Formula; Symmetry; Case; Method; Remark; Defect formation energy [eV]
SrV4O10; #2; v_V⁰ defect, Wyckoff position 2i (0.46, 0.38, 0.34), V-rich limit; r2SCAN+U; -; 6.62
graţianite (Bi2MnS4); -; V_Mn⁰ defect, 2a site (0, 0, 0), Mn-rich conditions; r²SCAN; -; 2.82
V2P; #62; v_V⁰ defect, Wyckoff 4c, x = 0.14, y = 0.25, z = 0.56, vanadium-rich; r²SCAN; -; 1.26
Sc5As4Te; Immm; neutral As vacancy, site 4j at 0.5 0 0.1, As-rich; r²SCAN; -; 3.70
SrBi6O4(PO4)4; #2; V_Bi⁰ defect, Wyckoff position 2i (0.19, 0.7, 0.67), Bi-rich limit; r²SCAN; -; 6.64
WCoP; #62; V_W⁰ defect, at the W-rich extreme; r²SCAN; -; -0.05
ZnS; P63mc; neutral S vacancy, site 2b at 1/3 2/3 0.11, S-rich; r²SCAN; -; 4.00
Y3NTe3; #14; V_Te⁰ defect, 4e (0.01, 0.23, 0.69), Te-rich environment; r2SCAN+rVV10; -; 4.03
CaSb2F8; C2/m; neutral F vacancy, site 4i at 0.39 0 0.08, F-rich; r2SCAN+rVV10; -; 4.95
B2O3-I; -; V_B⁰ defect, at the B-rich extreme; r²SCAN; -; 10.06
Y2Au2Pb; #136; V_Pb⁰ defect, at the Pb-rich extreme; r²SCAN; ends as Au on Pb's site beside a vacancy of Au; 1.76
hR24-WB3; R-3m; neutral B vacancy, B-rich; r²SCAN; -; 2.27
Zn4B6O13; #217; V_O⁰ defect, 2a site (0, 0, 0), O-rich conditions; r²SCAN; -; 4.61
LaCu2Si2; #139; V_La⁰ defect, at the La-rich extreme; r²SCAN; -; 5.11
Sr2Bi2O2Te3; #12; V_Te⁰ defect, Wyckoff position 4i (0.37, 0, 0.28), Te-rich limit; r2SCAN+rVV10; -; 1.99
Ta4NbC4; #87; V_C⁰ defect, at the C-rich extreme; r²SCAN; -; 1.54
defect chalcopyrite CoGa2S4; -; V_Ga⁰ defect, Wyckoff 2c, x = 0, y = 0.5, z = 0.25, gallium-rich; r²SCAN; -; 4.14
BaMnAsF; P4/nmm; neutral F vacancy, F-rich; r²SCAN; -; 6.49
Zr5Sn3O; #193; V_Sn⁰ defect, at the Sn-rich extreme; r²SCAN; -; 3.36
Gd2WO6; P212121; neutral O vacancy, site 4a at 0.19 0.64 0.82, O-rich; r²SCAN; -; 5.87
V2Se9; C2/c; neutral Se vacancy, site 8f at 0.06 0.15 0.96, Se-rich; r2SCAN+rVV10; -; 0.60
Cs3Re3S4I4; #225; V_S⁰ defect, at the S-rich extreme; r2SCAN+rVV10; -; 2.95
V4Al23; #194; v_Al⁰ defect, Wyckoff 12k, frac. coords. 0.21 0.42 0.53, μ_Al at the Al-rich limit; r²SCAN; -; 0.68
ordered GaSb0.125As0.875; #216; V_Ga⁰ defect, 16e (0.13, 0.13, 0.13), Ga-rich environment; r²SCAN; -; 2.84